DFT results

(110)-oriented K$_3$CrH$_6$ surface in Fm-3m, #225, slab thickness = 5.9 Å by HSE06 -> net magnetic moment μ 0.30 Bohr magnetons per atom
(110)-oriented TaMn$_2$Si surface in Fm-3m, #225, slab thickness = 4.1 Å by r2SCAN -> net magnetic moment μ 1.00 Bohr magnetons per atom
(110)-oriented MnNi$_2$Al$_3$ surface in P4/mmm, #123, slab thickness = 5.9 Å by HSE06 -> net magnetic moment μ 0.62 Bohr magnetons per atom
Mn$_4$Co$_5$Pd in P4/mmm, #123 by r2SCAN -> net magnetic moment μ 2.00 Bohr magnetons per atom
WCoPt2 in Cmcm by LAK -> net magnetic moment μ 0.54 Bohr magnetons per atom
Fe$_2$Co$_2$Ge, thin (0001)-oriented layer, film thickness ~12 Å, plane indexed on the ordered lattice, Ni replacing the outermost Fe atoms by GAM -> net magnetic moment μ 1.41 Bohr magnetons per atom
Fe2CuAl3 in P4/mmm by r2SCAN -> net magnetic moment μ 0.50 Bohr magnetons per atom
(100)-oriented Y$_3$Fe$_2$B$_2$N$_3$ surface in I4/mmm, #139, slab thickness = 5.1 Å by LDA -> net magnetic moment μ 0.32 Bohr magnetons per atom
(110)-oriented VCo$_3$Ga$_2$ surface in P4/mmm, #123, slab thickness = 5.7 Å by AM05 -> net magnetic moment μ 0.17 Bohr magnetons per atom
Nb$_4$CrN$_5$ in I4/m, #87 by optPBE-vdW -> net magnetic moment μ 0.26 Bohr magnetons per atom
(010)-oriented α-copper pyrovanadate surface, slab thickness = 15.2 Å by HISS (remark: not the ground state) -> net magnetic moment μ 0.18 Bohr magnetons per atom
(001)-oriented Hf$_2$CoNi$_6$ surface in C2/m, #12, slab thickness = 17.8 Å by r2SCAN+rVV10 -> net magnetic moment μ 0.27 Bohr magnetons per atom
NaMn$_3$O$_6$ in C2/m, #12 by LDA+U -> net magnetic moment μ 1.00 Bohr magnetons per atom
(10-10)-oriented Mg$_2$FeGa$_3$ surface in P6$_3$/mmc, #194, slab thickness = 13.5 Å by HSE06 -> net magnetic moment μ 0.38 Bohr magnetons per atom
(11-20)-oriented BaCo$_2$F$_6$ surface in P-31m, #162, slab thickness = 5.3 Å by PBEsol -> net magnetic moment μ 0.67 Bohr magnetons per atom
(11-20)-oriented ilmenite nickel(II) titanate surface in R-3, #148, slab thickness = 5.0 Å by HISS (remark: not the ground state) -> net magnetic moment μ 0.40 Bohr magnetons per atom
(100)-oriented ThCrS$_3$ surface in Pnma, #62, slab thickness = 10.6 Å by HSE06 (remark: not the ground state) -> net magnetic moment μ 0.80 Bohr magnetons per atom
vanadium diselenide in Cmce, #64, 2D slab, 2-layer slab by rVV10 -> net magnetic moment μ 0.32 Bohr magnetons per atom
CmPd$_3$, thin (111)-oriented layer, t ≈ 7 Å, Pb replacing the outermost Cm atoms by LDA -> net magnetic moment μ 0.58 Bohr magnetons per atom
(110)-oriented ordered Fe$_2$Ga$_{0.5}$Al$_{2.5}$ surface in P4/mmm, #123, slab thickness = 8.2 Å by PBEsol -> net magnetic moment μ 0.45 Bohr magnetons per atom
FeCoPd$_2$ in I4/mmm, #139 by PBEsol+SOC -> net magnetic moment μ 1.37 Bohr magnetons per atom
(100)-oriented Fr$_2$MoOCl$_5$ surface in I4mm, #107, slab thickness = 7.3 Å by PBEsol+SOC -> net magnetic moment μ 0.11 Bohr magnetons per atom
Ce2S3, (001) film, about 8 Å thick, with Te for the outermost S by PBEsol -> net magnetic moment μ 0.37 Bohr magnetons per atom
(100)-oriented Fe$_7$Si surface in I4/mmm, #139, slab thickness = 9.8 Å by HISS (remark: doubtful: the cells may be in different spin or electronic states, so their differences needn't come from the stated change) -> net magnetic moment μ 2.46 Bohr magnetons per atom